Within r2SCAN ΔSCF, Fᵢ-Ge_Ga in wurtzite GaN [P6₃mc, no. 186] (charge 0, atom: Ge with 4 N at 1.92 to 1.94 Å and 1 F at 1.95 Å, part of the defect) (remark: such values missed their lab check) is found to have a Ge 2p XPS chemical shift vs. Ge on the Ga site (q = +1) of -0.49 eV, an initial-state Ge 2p binding-energy shift with respect to the Ge_Ga defect with charge +1 of -0.54 eV and a final-state contribution to the Ge 2p core-level shift relative to Ge on the Ga site in charge state +1 of 0.05 eV.
the calcium palladium arsenide CaPd₂As₂ [I4/mmm, no. 139] (r2SCAN lattice parameters and atomic positions) was studied in DFT-PBEsol, where its (ρ₀λ)_a, constant mean free path equals 17.9 ×10⁻¹⁶ Ω m², its c-axis ρ₀λ figure of merit in the constant-mean-free-path approximation equals 10.0 ×10⁻¹⁶ Ω m² and its resistivity × mean free path (constant MFP, based on direction-averaged conductivity) equals 14.2 ×10⁻¹⁶ Ω m².
Within DFT-r2SCAN, an O atom (bonded to 2 In, 1 Ga and 1 Zn; 2.56 Å from the defect) at an O vacancy holding one H (charge +1; as H on metal; the missing O was bonded to 1 In, 1 Ga and 2 Zn; nearest metals Ga at 1.8 Å, Zn at 2.0 Å, In at 2.1 Å, Zn at 2.7 Å and Zn at 3.0 Å) in amorphous indium gallium zinc oxide with an atomic ratio of In:Ga:Zn = 5:1:6 (remark: not checked against measurements; a learned potential made the glass; without the cell's charged background, about 0.2 eV higher per unit of positive charge; with the core hole its sign may differ) is found to have an O 1s binding energy shift in the initial-state approximation, relative to the O mean in the pristine film of 0.41 eV and an initial-state oxygen 1s core-electron binding energy minus that of the same atom without the defect of 0.35 eV.
cyclo[C(CCHO)CCHCHCH]* + O* → cyclo[C(CCO)CCHCHCH]* + OH* on Rh(211) was studied in harmonic transition-state theory on rev-vdW-DF2 (remark: this method missed its lab check on barriers), where its log10 of the forward reaction rate per site in s⁻¹ at unit coverages and 200 °C equals 0.5, its log10 of the forward reaction rate per site in s⁻¹ at unit coverages and 300 °C equals 2.8, its log10 of the forward reaction rate per site in s⁻¹ at unit coverages and 400 °C equals 4.3 and its log10 of the reverse rate coefficient in s⁻¹ per surface site at 300 °C, for unit coverages of the reacting species equals 0.2.
Within a mean-field microkinetic model on rev-vdW-DF2 (worse than guessing on published processes), Ni₂Si thermal ALD (Ni(CH₂CHCH₂)₂ → SiHCl₃ → H₂) on Ni-terminated delta-Ni₂Si(100) (b < a < c) (doses: 10 Pa for 2 s then 100 Pa for 10 s then 100 Pa for 10 s, with 5 s purges) (remark: this model missed its lab check; growth from the precursor alone may be false; the precursor already loosens a ligand as it lands; the model has no sink for the precursor's carbon, so any that stays limits growth; no sign that the precursor is stable; rests on which adsorbates are assumed to crowd each other; the precursor may go on decomposing, so the real window may end far lower; the film may be impure) is found to have an upper bound of the ALD temperature window, 50–400 °C scan of 125 °C.
Within PBE0-D3(BJ) on r2SCAN+rVV10 geometries, one HCl molecule in organosilicate glass (SiCOH) in porous form (methyl:Si = 2:3, cell formula Si₂₇C₁₈O₄₅H₅₄) (most stable site in a single supercell, center 3.01 Å from the nearest unperturbed host atom, shortest guest–host distance d(H–O) = 1.78 Å) (remark: not checked against measurements; the glass is a bond-switching model) is found to have a solution energy E_sol (gas-phase reference, negative = bound) of -0.44 eV.
Within ωB97X-D3(BJ), the transition state of the gas-phase silylation Pt(MeCp)(CH3)3 + SiH4 → Pt(SiH3)(CH3)3 + MeCpH (singlet path; MeCpH: 1-methylcyclopentadiene) is found to have a d(Pt–C) of the breaking bond of 2.22 Å, a bond order (Mayer) of the Pt–C bond undergoing cleavage of 0.88, a d(H–Si) of the breaking bond of 2.06 Å, a bond order (Mayer) of the H–Si bond undergoing cleavage of 0.28, a r(Pt–Si) for the bond being formed of 2.44 Å and a Pt–Si Mayer bond order (forming bond) of 0.63.
Within harmonic transition-state theory on RPBE//rev-vdW-DF2, the splitting of surface-bound Ta(HCl)(NH)Cl₂ into surface-bound Ta(NH)Cl₂ and HCl on the nitrogen-terminated (10-11) face of the epsilon phase of TaN (remark: a reactant or product has no intact minimum) is found to have a 200 °C forward rate constant, log10(k/s⁻¹) of 4.7, a 300 °C forward rate constant, log10(k/s⁻¹) of 6.1 and a 400 °C forward rate constant, log10(k/s⁻¹) of 7.0.